First-principles data

r²SCAN gives Li4ZnSi (P6/mmm) a formation energy of -0.22 eV/atom.
r2SCAN0 gives Ba11Sr4YO16 (I4/mmm) a formation energy of -2.79 eV/atom.
r²SCAN gives MnGa2 (P4/mmm) a formation energy of -0.16 eV/atom.
r²SCAN gives Bi2Al4Se7 (P-1) (spin-unpolarized) a formation energy of -0.70 eV/atom.
r²SCAN gives La5C2Br9 (P-1) a formation energy of -1.93 eV/atom.
r²SCAN gives ordered HfGe0.125Si0.875 (P-1) a formation energy of -0.83 eV/atom.
r²SCAN predicts that Th5PSe4 (C2/m) has a formation energy of -1.75 eV/atom.
r²SCAN predicts that Sc2GaS (Cmcm) has a formation energy of -1.42 eV/atom.
r²SCAN predicts that CaYRuH6 (F-43m) has a formation energy of -0.63 eV/atom.
r²SCAN gives Ca3MgO4 (Cmmm) a formation energy of -3.07 eV/atom.
r2SCAN+U gives ScMo7(P2O7)8 (P-1) a formation energy of -2.40 eV/atom.
r²SCAN gives Hf27C18N10 (P3m1) (no spin) a formation energy of -1.34 eV/atom.
r²SCAN gives CaRuO4 (Cmcm) a formation energy of -1.71 eV/atom.
r2SCANh predicts that SrMn2F6 (P-31m) has a formation energy of -3.41 eV/atom.
r²SCAN predicts that NbPd9Cd2 (P4/mmm) has a formation energy of -0.35 eV/atom.
HSE06 gives SrGeO2(OH)2 (Cc) a formation energy of -1.90 eV/atom.
r²SCAN predicts that Ba3(PSe4)(PO4) (P-1) has a formation energy of -2.23 eV/atom.
r2SCAN+rVV10 predicts that NdAgGa3 (I4mm) has a formation energy of -0.51 eV/atom.
HSE06 gives β-OsP4 (P-1) a formation energy of -0.53 eV/atom.
r²SCAN gives Hf12Sn3IrO32 (C2) a formation energy of -3.20 eV/atom.
r²SCAN predicts that Fe3Rh2Ga3 (R3m) has a formation energy of -0.30 eV/atom.
r²SCAN predicts that Ag2ZnGeTeS3 (Cm) has a formation energy of -0.37 eV/atom.
r²SCAN gives Cs2HfAs2O8 (Pnma) a formation energy of -2.10 eV/atom.
r2SCAN+rVV10 predicts that CsSrAsTe3 (P21/c) has a formation energy of -1.03 eV/atom.
r2SCANh predicts that CaHg7Zn24S32 (Cm) has a formation energy of -0.88 eV/atom.
r²SCAN gives Sc5SeS5 (C2/m) a formation energy of -2.12 eV/atom.
r²SCAN gives Zn2In2O5 (R3m) a formation energy of -1.66 eV/atom.
r²SCAN predicts that Mg2Pd3Au (P21/m) has a formation energy of -0.60 eV/atom.
r2SCAN+rVV10 gives AsO2 (Pnma) a formation energy of -1.28 eV/atom. When As2O4 (phase not stated) is measured, the formation enthalpy is -734.8 kJ/mol (298 K).
rev-vdW-DF2 predicts that Sr2ZnAl (R3m) has a formation energy of -0.20 eV/atom.
r2SCAN+rVV10 gives hexagonal La2O3 a formation energy of -3.74 eV/atom. Measurements on it find a formation enthalpy of -428.6 kcal/mol (hexagonal, 298 K).
r2SCAN+rVV10 gives Sc5Se4 (I4/m) a formation energy of -1.52 eV/atom.